Computed values

Cd2SeO (P-4m2, #115) was studied in vdW-DF-cx (remark: doubtful: the cell and its end members may not have kept one structure), where its energy of mixing from CdSe and CdO in the F-43m structure equals 78.60 meV/atom.